First-principles data

DD-r2SCAN gives the (V$_{N}$ + Si$_{Al}$) complex in wurtzite AlN (P6$_3$mc, No. 186) (net spin 1 μB at charge +3 and 0 μB at charge +2, in a metastable form at charge +3) (remark: one charge is never the lowest (negative U); the pair isn't bound at some charges; such values missed their lab check) a relaxation energy (charge +3, from the geometry of charge +2) of 1.16 eV, a Huang Rhys factor (charge +3, from the geometry of charge +2) of 30, an effective phonon energy (charge +3, along the +3/+2 configuration coordinate) of 34 meV, a relaxation energy (charge +2, from the geometry of charge +3) of 1.23 eV, a Huang Rhys factor (charge +2, from the geometry of charge +3) of 29 and an effective phonon energy (charge +2, along the +3/+2 configuration coordinate) of 37 meV.
LAK on r2SCAN geometries gives P-4m2 Si$_3$Ge with 2.5×10²⁰ N atoms/cm³ occupying 0.694% of the Si positions (ordered alloy, periodic array of neutral dopants, site beside 4 Si, at the undoped r2SCAN lattice, site symmetry m, no spin-orbit coupling) (remark: not checked against measurements) a shift of the valence band edge on doping (aligned at the host's cores) of -0.004 eV, a spectral weight kept by the valence band edge of 94 %, a share of the valence band edge on N of 0.6 %, a spin splitting of the valence band edge (minority minus majority) of -0.010 eV, a shift of the conduction band edge on doping (aligned at the host's cores) of 0.007 eV and a spectral weight kept by the conduction band edge of 99 %.
HISS predicts that an O vacancy decorated with 2 H atoms in the interfacial region of SiO$_2$ on the polar faces of GaN (1.4 Å into the amorphous SiO2 from interface 2, the N face, (000-1), of GaN against SiO2) (remark: one site in one model; a metastable level in HSE06; the same calculation in HSE06 missed its lab check) has a transition level above valence band of GaN (+1/0) of 2.21 eV.
PBE0-D3(BJ) on r2SCAN+rVV10 geometries predicts that the reaction Hf-O + H2 → Hf-H + H-O of one molecule with one Hf-O bond in non-crystalline HfAl$_2$O$_5$ (at one 2 Å bond picked as typical, with the attacked Hf bonded to 7 O, and the leaving O to 1 Al and 2 Hf at angles of 103° and 121° to the bond) (remark: barely checked against measurements; a learned potential made the glass; probably about 0.2 eV too low, to judge by coupled cluster on molecules; the search is unsure in glasses with a metal; includes the molecule's move from another atom, where it may react more easily; the attacked bond doesn't fully break) has an activation barrier (from the molecule's lowest state beside the bond) of 1.44 eV.
DFT-HSE06 gives the point defect Te$_{O}$ in cubic In$_2$O$_3$ (in its lowest form at each charge) (remark: not checked against measurements) a transition level above valence band (+2/0) of 2.19 eV, a pressure coefficient of the transition level's height above the valence band (+2/0) of 8 meV/GPa and a pressure coefficient of the transition level's depth below the conduction band (+2/0) of 29 meV/GPa.
transition-state theory on rev-vdW-DF2 with r2SCAN+rVV10's prefactor predicts that a lone S ad-atom directly on InAs(110), with no layer in between (remark: the same calculation in r2SCAN+rVV10 missed its lab check on barriers) has a rate per path of hopping in the second easiest direction (25 °C) of 0.023 s⁻¹, a rate per path of hopping in the second easiest direction (100 °C) of 18 s⁻¹, a rate per path of hopping in the second easiest direction (250 °C) of 37000 s⁻¹ and a rate per path of hopping in the second easiest direction (400 °C) of 2.5e+06 s⁻¹.
r2SCAN+rVV10 predicts that perovskite CaTiO3 with 2 Na for Ca and 1 O vacancy in 8 formula units (lowest arrangement found, stress-free, space group P1, pseudocubic axes a ≤ b ≤ c) (remark: not checked against measurements) has a lattice constant a of 3.792 Å, a lattice constant b of 3.809 Å, a lattice constant c of 3.837 Å and a volume per formula unit of 55.41 Å³.
rev-vdW-DF2 predicts that an ordered monolayer of the sulfonic acid C6H6O3S (R-SO3H → RSO3* + H*, R = phenyl, H* on a surface anion) on bare tetragonal SrTiO3(001), TiO2-ended (3.3 molecules per nm², 1 per cell) (remark: not checked against measurements) has a reaction energy per molecule (from the uncoated surface and the gas, negative if favourable) of -2.91 eV and a reaction energy per area (from the uncoated surface and the gas, negative if favourable) of -9.6 eV/nm².
rev-vdW-DF2 gives TiCl$_4$* on Al$_3$Ti(110) (Al-terminated) with 17.9 Ti per nm² pre-adsorbed (1.4 nm² cell) (remark: the surface itself rearranges; the program warned about an electronic state; it may split as it lands) a shortest bond from adsorbate Ti to surface Ti of 2.71 Å, a shortest bond from adsorbate Cl to surface Ti of 2.38 Å and a longest Ti-Cl bond length within the adsorbate of 2.64 Å.
DFT-r2SCAN gives an O atom (bonded to 1 Ga and 2 Zn; 3.90 Å from the defect) at an O vacancy holding one H (charge -1; as H on metal; the missing O was bonded to 2 Ga and 2 Zn; nearest metals Ga at 1.8 Å, Zn at 2.1 Å, Zn at 2.1 Å, Ga at 2.4 Å and Ga at 3.3 Å) in amorphous gallium zinc oxide with an atomic Ga:Zn ratio of 2:1 (remark: such values missed their lab check; a learned potential made the glass; metals trap two of the electrons; includes a lasting rearrangement of the glass) a quadrupole coupling C_Q of ¹⁷O of -4.44 MHz and a field-gradient asymmetry η of 0.79.
DFT-r2SCAN gives an In atom (bonded to 6 O; 2.85 Å from the defect) at interstitial H (charge +1; as a hydroxyl; nearest metals Ga at 2.4 Å, In at 2.5 Å, In at 2.8 Å, In at 2.9 Å and In at 3.0 Å) in non-crystalline In–Ga–Zn oxide with [In]:[Ga]:[Zn] = 3:2:1 (remark: such values missed their lab check, which had only other elements; a learned potential made the glass) a quadrupole coupling C_Q of ¹¹⁵In of 195 MHz and a field-gradient asymmetry η of 0.52.
DFT-PBEsol gives the band of the antisymmetric Si-C stretch of CH3 bonded to Si (mixed with the rock of CH3 bonded to Si; skeletal bend at Si bonded to two C, N and O; one mode per cell) at the reacting site after the step O-H* + SiMe3(NEt2) → O-SiMe2(NEt2)* + CH4 on amorphous SiO2 with 4.1 OH per nm² (1.5 nm² cell) (remark: one small patch, and a learned potential made the glass; the product may have lower forms) a mean length of the stretching bonds of 1.859 Å.